Simulation summary

r2SCAN run on (110) CuGeAs2 surface (I-42d) finished: work function = 5.06 eV
r2SCAN+rVV10 with HSE06 band edges run on tetragonal AlInAs2 (100) [zincblende (110)]/tetragonal AlInP2 (100) [zincblende (110)] interface finished: valence offset (film less substrate) = 0.582 eV, conduction offset (film less substrate) = -0.207 eV
r2SCAN+rVV10 run on α-Ta (110) on tetragonal CdGeAs2 (110) finished: shortest distance across = 2.52 Å, interface dipole = 0.482 eV
r2SCAN+rVV10 run on F-43m ZnS(110) on P-4m2 InGaP2(001) [zincblende (100)] finished: work of separation = 0.551 J/m², shortest distance across = 2.26 Å, interface dipole = 0.598 eV
HSE06 with spin–orbit coupling run on Zn0.625Cd0.375S0.5625Se0.4375/In0.1875Al0.4375Ga0.375As0.6875P0.3125 heterostructure, (110) orientation, at the in-plane lattice constant of GaAs (remark: this method failed a lab check: barrier for electrons) finished: electron barrier from the first layer into the second = 0.642 eV
r2SCAN+rVV10 run on tetragonal Ba2ZrO4 (110) on tetragonal InGaSb2 (100) [zincblende (110)], lattice match 2 finished: work of separation = 0.795 J/m², shortest distance across = 1.88 Å, interface dipole = -0.863 eV
r2SCAN+rVV10 run on cubic Mo3Si (110) on half-Heusler NbFeSb (110) finished: shortest distance across = 2.36 Å, interface dipole = 0.117 eV
r2SCAN run on a-ZrO2 with a Fe3Ca metal gate (remark: a learned potential made the glass) finished: work function of the parted electrode = 2.89 eV, unrelaxed work of separation = 2.77 J/m²